{"formula": "orthorhombic Zn3MgTe4", "sg": "Amm2", "case": "Au_Zn defect (site 2 of 2), site fraction 1/12", "xc": "PET-OMat-S (machine-learned potential)", "substitutional energy [eV]": 1.0}
{"formula": "tetragonal Cu6Sr2As5", "sg": "I4/mmm", "xc": "DFT (PBEsol)", "remark": "without LO-TO splitting", "highest optical phonon frequency at Γ [cm^-1]": 210}
{"formula": "orthorhombic perovskite MnLaO3", "case": "Ni_Mn defect, site fraction 1/8", "xc": "r2SCAN+rVV10", "total spin moment per cell [Bohr magnetons]": 29, "maximum atom-resolved spin moment [Bohr magnetons]": 3.696}
{"formula": "orthorhombic Al2RhRu3Ti2", "sg": "Pmm2", "case": "neutral Vac_Rh defect, 32-atom host supercell", "xc": "DFT (PBEsol)", "density of states within about 0.4 eV of the Fermi energy [states/eV per atom]": 0.378}
{"formula": "Ga7P2As3Sb2", "sg": "P1", "case": "Be substituting for Ga (site 7 of 7), 1 in 14", "xc": "HSE06 hybrid DFT", "remark": "doubtful: it includes the strain energy of another functional's geometry", "substitutional energy [eV]": 0.7}
{"formula": "Sr6MgAg", "sg": "I4/mmm", "case": "(100) surface, 8.6 Å film", "xc": "HSE06 hybrid DFT", "theoretical band gap [eV]": 0.0}
{"formula": "CaFe3O5", "sg": "Cmcm", "xc": "r2SCAN meta-GGA", "theoretical band gap [eV]": 0.0}
{"formula": "monoclinic AlWNb4", "sg": "C2/m", "xc": "HSE06 hybrid DFT", "density of states within about 0.4 eV of the Fermi energy [states/eV per atom]": 0.732}
{"formula": "tetragonal PbCa4Te5", "sg": "I4/mmm", "case": "(001)-oriented surface, film thickness 15.8 Å", "xc": "PET-OMat-S (machine-learned potential)", "surface energy γ [J/m2]": 0.3}
{"formula": "orthorhombic Cd4BeTe5", "sg": "Imm2", "case": "neutral Vac_Te defect (next to 1 Be), 30-atom host supercell", "xc": "HSE06 hybrid DFT", "theoretical maximum gap around the Fermi energy [eV]": 1.835, "theoretical HOMO-LUMO gap [eV]": 1.835}
{"formula": "hexagonal Hf4GeC2P", "sg": "P-6m2", "case": "(11-20)-oriented surface, film thickness 6.6 Å", "xc": "HSE06 hybrid DFT", "remark": "doubtful: it includes the strain energy of another functional's geometry", "surface energy γ [J/m2]": 2.4}
{"formula": "V2Ta3Nb2C7", "sg": "R3m", "xc": "rev-vdW-DF2", "density of states within about 0.4 eV of the Fermi energy [states/eV per atom]": 0.398}